{"compound": "Ca4Nb2O9", "space_group": "P3", "method": "r2SCAN", "formation energy [eV per atom]": -3.19}